r2SCAN+U+rVV10 gives the (100) face of copper dinitrate (space group Pbca) a surface energy of 0.3 J/m².
r²SCAN predicts that a neutral Si vacancy in Ac2Si2S7 (space group P21/c) has a change of the net moment by a vacancy of 0.00 μB.
r²SCAN gives AlLi$_{5}$F$_{8}$ (space group P6$_{3}$mc) a net magnetic moment of 0.0 μB per atom.
HSE predicts that HfRbAsSe (space group P4/nmm) has a theoretical band gap of 0.2 eV.
HSEsol gives Sn$_{7}$Cs$_{24}$As$_{2}$Te$_{23}$ (space group P1) a volume of 45 Å³ per atom.
r²SCAN predicts that VMnCuO$_{4}$ (space group Cmcm) has a shear modulus of 42 GPa and a Young's modulus of 114 GPa.
the study of doping limits (r2SCAN, against HSE06's band edges) predicts that Sc$_{3}$BiS$_{6}$ (space group Ia-3) has a p-type doping limit above the valence-band top of -0.14 eV, a n-type doping limit below the conduction-band bottom of 0.35 eV and a higher doping limit of 0.35 eV.
r²SCAN gives the (001) face of GaPtIr$_{2}$MgGe (space group Pnma) a surface energy of 1.1 J/m².
DD-RSH-CAM with spin-orbit coupling gives Bi2O3 (space group Fd-3m) a theoretical excess of the least direct gap over the band gap by DD-RSH-CAM of 0.12 eV.
r²SCAN gives the (11-2) face of Sn$_{3}$Pt$_{2}$Pb$_{3}$O$_{16}$ (space group P2) a surface energy of 1.2 J/m².
r2SCAN+rVV10 predicts that RbPaF6 (space group Cmme) has a density of 5.12 g/cm³, an energy above competing phases of -39 meV/atom and a cohesive energy of 5.54 eV/atom.
an optimally tuned hybrid (PBE-based) predicts that Sc$_{2}$BaTe$_{4}$ (space group Pnma) has a tuned share of exact exchange at short range of 38.3 % and a spread of the Wannier function that it's tuned on of 3.46 Å².